OFR2 run on ScAlSe2O6F2 (Pm) finished: hole effective mass m_h* harmonically averaged over directions = 2.205 mₑ
PBEsol+D3(BJ) run on Cs3FH2 (Immm) (remark: doubtful) finished: hole effective mass m_h* harmonically averaged over directions = 0.952 mₑ
DFT-LDA run on AgCuLa2Mg2P4 (Cm) finished: hole effective mass m_h* harmonically averaged over directions = 0.372 mₑ
r2SCAN meta-GGA run on C4HgMgN4S4 (I-4) finished: hole effective mass m_h* harmonically averaged over directions = 3.060 mₑ
HSE06 hybrid DFT run on Cs2I2S5O (Cm) (remark: doubtful) finished: hole effective mass m_h* harmonically averaged over directions = 1.426 mₑ
r2SCAN+D3(BJ) run on As2OS2 (P1) finished: hole effective mass m_h* harmonically averaged over directions = 0.516 mₑ
HSE06 hybrid DFT run on C2N2S2Zn (C2/m) (remark: doubtful) finished: hole effective mass m_h* harmonically averaged over directions = 0.989 mₑ
DFT (PBEsol) run on LiNaMoSe4 (I-4) finished: hole effective mass m_h* harmonically averaged over directions = 1.501 mₑ
DFT (PBEsol) run on CsHgLiSe2 (I-4m2) finished: hole effective mass m_h* harmonically averaged over directions = 0.333 mₑ, isotropic shear modulus μ (Hill approximation) = 14.53 GPa, VRH-averaged elastic modulus E = 36.47 GPa, second-order elastic constant C11 = 54.96 GPa, second-order elastic constant C12 = 9.95 GPa
r2SCAN meta-GGA run on CdLi2S2SiTe2 (Fmm2) (remark: doubtful) finished: hole effective mass m_h* harmonically averaged over directions = 0.644 mₑ
r2SCAN meta-GGA run on Cd4SeSPo2 (I-4) finished: hole effective mass m_h* harmonically averaged over directions = 0.105 mₑ, Γ-point frequency of the computational cell's topmost phonon branch = 252.0 1/cm, alloy formation enthalpy from the I-42d parent compounds Cd2SPo and Cd2SePo = 0.591 meV per atom
DFT (PBEsol) run on Cd2KMg2P3 (R-3m) finished: hole effective mass m_h* harmonically averaged over directions = 0.149 mₑ, isotropic shear modulus μ (Hill approximation) = 28.39 GPa, VRH-averaged elastic modulus E = 69.99 GPa, second-order elastic constant C11 = 105.2 GPa, second-order elastic constant C12 = 39.17 GPa
DFT-LDA run on Na2NbO4Rb (I-42m) (remark: doubtful) finished: hole effective mass m_h* harmonically averaged over directions = 3.638 mₑ
r2SCAN meta-GGA run on BrClH2K4O2 (Pm) (remark: doubtful) finished: hole effective mass m_h* harmonically averaged over directions = 3.609 mₑ
TASK run on Cd2AlPO2 (Cmc21) (remark: doubtful) finished: hole effective mass m_h* harmonically averaged over directions = 1.109 mₑ
rev-vdW-DF2 run on lanthanum tungsten nitride (Pmc21) finished: hole effective mass m_h* harmonically averaged over directions = 0.821 mₑ
WC run on MgRhTiTl (F-43m) finished: hole effective mass m_h* harmonically averaged over directions = 0.866 mₑ
r2SCAN meta-GGA run on Hf2Ir2BiSb (P-4m2) finished: hole effective mass m_h* harmonically averaged over directions = 0.174 mₑ
r2SCAN+D4 run on MgS3TeZn3 (P3m1) finished: hole effective mass m_h* harmonically averaged over directions = 0.429 mₑ
rVV10 run on AlBiS6Sb2 (R3m) finished: hole effective mass m_h* harmonically averaged over directions = 0.683 mₑ
LDA (VWN) run on NaTaO2 (P63/mmc) finished: hole effective mass m_h* harmonically averaged over directions = 0.626 mₑ
DFT (PBEsol) run on LuRb2SbTe4 (P2/m) (remark: doubtful) finished: hole effective mass m_h* harmonically averaged over directions = 0.361 mₑ
DFT (PBEsol) run on LaScCu2O4 (P-3m1) (remark: doubtful: two programs disagree under PBEsol) finished: hole effective mass m_h* harmonically averaged over directions = 1.483 mₑ
r2SCAN meta-GGA run on Cu2HfS3 (C2/m) (remark: doubtful) finished: hole effective mass m_h* harmonically averaged over directions = 1.031 mₑ
r2SCAN meta-GGA run on PbSr4Te5 (I4/m) (remark: doubtful) finished: hole effective mass m_h* harmonically averaged over directions = 0.587 mₑ
WC run on SbGaS3 (R3c) finished: hole effective mass m_h* harmonically averaged over directions = 0.441 mₑ
MS0 run on ZnSiN2 (I-42d) finished: hole effective mass m_h* harmonically averaged over directions = 1.189 mₑ
HSE06 hybrid DFT run on Br2Cl2I4K3Rb (P1) (remark: doubtful) finished: hole effective mass m_h* harmonically averaged over directions = 2.131 mₑ
r2SCAN meta-GGA run on Bi2Pb2STe4 (R3m) finished: hole effective mass m_h* harmonically averaged over directions = 0.789 mₑ
DFT (PBEsol) run on La4Po2S3Se (Cm) finished: hole effective mass m_h* harmonically averaged over directions = 0.453 mₑ, isotropic shear modulus μ (Hill approximation) = 22.18 GPa, VRH-averaged elastic modulus E = 58.62 GPa, Γ-point frequency of the computational cell's topmost phonon branch = 260.2 1/cm, alloy formation enthalpy from the P-3m1 parent compounds La2S2Po and La2Se2Po = 5.996 meV per atom, Poisson's ratio (Voigt–Reuss–Hill average) = 0.321
SCAN run on IrKS2 (R3m) finished: hole effective mass m_h* harmonically averaged over directions = 0.950 mₑ
DFT (PBEsol) run on Br2I4InRb2Sc (P-1) (remark: doubtful) finished: hole effective mass m_h* harmonically averaged over directions = 0.710 mₑ